Calculated properties

[r²SCAN] LaMgCu2 (P63/mmc), (10-10) surface, ending in half a plane of Mg over LaCu2: surface energy = 1.11 J/m2
[r²SCAN] cubic Li2AgSb (110) (#216), Li2AgSb termination above Li2AgSb: outer atoms move out from slab middle (Ag) = -0.36 Å, outer atoms move out from slab middle (Sb) = 0.17 Å
[r2SCAN with HSE06 band edges] tetragonal BaZnAsF (#129), interstitial H, in the growth environment that most promotes this defect: formation energy with Fermi level at valence band top (charge +1) = 0.91 eV, formation energy with Fermi level at valence band top (charge 0) = 1.90 eV, formation energy with Fermi level at valence band top (charge -1) = 3.28 eV
[r2SCAN+rVV10 with HSE06 band edges] 2H beta-GaSe, substitutional Sb on the Se site: unpaired electrons (charge 0) = 1, unpaired electrons (charge -1) = 0.00
[r²SCAN] monoclinic La2CuS4 (11-1) (#14), S termination above Cu (out of CuS), S (out of CuS), S, La, S, La and S: surface energy = 0.60 J/m2
[r2SCAN with HSE06 band edges] monoclinic CaLaGa3S7 (#4), interstitial H, in the growth environment that most promotes this defect: formation energy with Fermi level in mid gap = 1.00 eV
[r2SCAN+rVV10] Nb2PdS6 (C2/m), dilute Mn solute (remark: it replaces Pd; with a chemical potential of -0.91 eV for the replaced atom): heat of solution from its element = -1.59 eV
[r²SCAN] monoclinic HfO2 (P21/c), S on O's site next to interstitial Li (remark: a level of S_O–Li_i may be missing): transition level above valence band (+3/+1) = 1.07 eV
[r2SCAN with HSE06 band edges] Ruddlesden-Popper SrLa2Al2O7 (#139), substitutional vanadium on the Al site: unpaired electrons (charge +2) = 0.00, unpaired electrons (charge +1) = 1, unpaired electrons (charge 0) = 2
[r²SCAN] BiTa7O19 (P-6c2), neutral O vacancy, site 4h at 1/3 2/3 0.17, O-rich: unrelaxed formation energy = 5.61 eV, change of net moment = 0.0 μB
[r²SCAN] monoclinic ordered Ga0.125Al0.875N (#8), hole self-trapping (remark: no self-trapped carrier was found): trapping energy = 0.00 eV
[r2SCAN+rVV10] MgHg3Se4 (I-42m), (110) surface, ending in MgHgSe2 over Hg2Se2, from the bulk band edges: ionization potential = 5.69 eV
[HSE06] SrHf0.375Sn0.625O3 (#140), configurationally random alloy (remark: The cell didn't keep the structure that is given, since the atoms of one kind of site moved 0.32 Å together, so its values are those of a distorted form): theoretical band gap = 4.60 eV
[r2SCAN+rVV10 with HSE06 band edges] orthorhombic SrIn2Se4 (#70), antisite In on the Sr sublattice, frac. coords [0.12, 0.37, 0.12], Wyckoff symbol 16f (remark: further charges may be stable): emission width at 300 K (hole capture at charge -1) = 0.30 eV
[PBE0] ZrSiO4 (I41/amd), Al on Si's site next to Y on Zr's site: binding energy (positive if they attract) (Al_Si(0) + Y_Zr(0) → Al_Si–Y_Zr(0)) = 0.25 eV, binding energy (positive if they attract) (Al_Si(0) + Y_Zr(-1) → Al_Si–Y_Zr(-1)) = 0.11 eV, binding energy (positive if they attract) (Al_Si(-1) + Y_Zr(-1) → Al_Si–Y_Zr(-2)) = -0.43 eV
[r²SCAN] cubic Ni2GaO4 (100) (#227), Ni2O4 termination above Ga: work function = 5.61 eV
[r2SCAN with HSE06 band edges] triclinic ordered Hf0.75Ti0.25O2 (#2), substitutional Al on the Ti site: transition level above valence band (0/-1) = 1.04 eV, transition level below conduction band (0/-1) = 3.54 eV
[r²SCAN] orthorhombic TaWB (001) (#63), TaWB termination above TaWB: work function = 3.89 eV
[r2SCAN+rVV10] monoclinic Ba2IrIn (#8): net spin moment (with spin-orbit coupling) = 0.29 μB per formula unit
[r²SCAN] MnFeGe (P-3m1), neutral Ge vacancy, Ge-rich: unrelaxed formation energy = 2.22 eV, change of net moment = 1.6 μB
[r2SCAN with HSE06 band edges] tetragonal CuAlGeS4 (#82), substitutional Ga on the Ge site (remark: further charges may be stable): unpaired electrons (charge 0) = 1, unpaired electrons (charge -1) = 0.00
[r²SCAN] hexagonal Y3Zr3CuTe2 (11-20) (#189), 2 Zr termination above CuTe2: work function = 3.11 eV
[r²SCAN] orthorhombic Ta3GeN (130) (#63), Ge termination above Ta: outer atoms move out from slab middle (Ge) = 0.15 Å
[r²SCAN] AgScS2 (P-3m1), (10-12) surface, ending in S over AgSc: outer atoms move out from slab middle (S) = -0.02 Å